First-principles data

Calculations on the reaction [C4H9S]* + Hf(OiPr)4 → OiPr* + [C4H9S]Hf(OiPr)3 (Hf(OiPr)4 = tetraisopropoxohafnium) at a full inhibitor layer of butanethiol (bound by BuSH → C4H9S* + ½ H2; 6.1 per nm²), less one molecule per cell, on bare W(110) (1.48 nm² cell, gas at 10 Pa) with transition-state theory on r2SCAN+rVV10 (remark: not checked against measurements; from a constrained structure, not a true saddle; the reference layer relaxed to a lower form; with estimated vibrations) yield a log10(A / s⁻¹) for the reaction from the adsorbed state at 250 °C of 10.3 and a log k (base 10, k in s⁻¹) for the surface reaction from the adsorbed state at 250 °C of -53.7.

With transition-state theory on r2SCAN+rVV10, we obtain for the reaction LaCp3 → La(C5H5)2* + C5H5* (LaCp3 = tris(cyclopentadienyl)lanthanum) at a full inhibitor layer of butanethiol (bound by BuSH → C4H9S* + ½ H2; 5.6 per nm²), less one molecule per cell, on bare TiN(100) (1.78 nm² cell, gas at 10 Pa) (remark: not checked against measurements; from a constrained structure, not a true saddle; the reference layer relaxed to a lower form; with estimated vibrations) a log10(A / s⁻¹) for the reaction from the adsorbed state at 250 °C of 13.1 and a log k (base 10, k in s⁻¹) for the surface reaction from the adsorbed state at 250 °C of -41.7.

With transition-state theory on r2SCAN+rVV10, we obtain for the reaction Hf(NMe2)4 → Hf(NMe2)3* + NMe2* (Hf(NMe2)4 = tetrakis(dimethylamido)hafnium) at a full inhibitor layer of butyltrihydroxysilane (bound by Si(nBu)(OH)3 → SiC4H11O3* + ½ H2; 5.4 per nm²), less one molecule per cell, on bare (111) face of copper (1.48 nm² cell, gas at 10 Pa) (remark: not checked against measurements; a surface atom is drawn up, over an unknown barrier; from a constrained structure, not a true saddle; the inhibitors move aside, over an unknown barrier; the reference layer relaxed to a lower form; with estimated vibrations) a log10(A / s⁻¹) for the reaction from the adsorbed state at 250 °C of 9.9 and a log k (base 10, k in s⁻¹) for the surface reaction from the adsorbed state at 250 °C of -31.3.

With transition-state theory on r2SCAN+rVV10, we obtain for the reaction HfCp(NMe2)3 → Hf(C5H5)(NMe2)2* + NMe2* (HfCp(NMe2)3 = (cyclopentadienyl)tris(dimethylamido)hafnium) at a full inhibitor layer of butyltrihydroxysilane (bound by Si(nBu)(OH)3 → SiC4H11O3* + ½ H2; 5.1 per nm²), less one molecule per cell, on bare (0001) face of ruthenium (1.57 nm² cell, gas at 10 Pa) (remark: not checked against measurements; from a constrained structure, not a true saddle; the reference layer relaxed to a lower form; with estimated vibrations) a log10(A / s⁻¹) for the reaction from the adsorbed state at 250 °C of 8.4 and a log k (base 10, k in s⁻¹) for the surface reaction from the adsorbed state at 250 °C of -36.3.

With transition-state theory on r2SCAN+rVV10, we obtain for the reaction O-H* + HfCpCl3 → O-Hf(C5H5)Cl2* + HCl (HfCpCl3 = trichloro(cyclopentadienyl)hafnium) at a full inhibitor layer of aniline (bound by aniline + OH* → C6H6N* + H2O; 4.2 per nm²), less one molecule per cell, on a-HfO2 (6.7 OH/nm²) (1.19 nm² cell, gas at 10 Pa) (remark: not checked against measurements; from a constrained structure, not a true saddle; one patch of a glass that a learned potential made; the true top may be higher; with estimated vibrations) a log10(A / s⁻¹) for the reaction from the adsorbed state at 250 °C of 11.1 and a log k (base 10, k in s⁻¹) for the surface reaction from the adsorbed state at 250 °C of 1.2.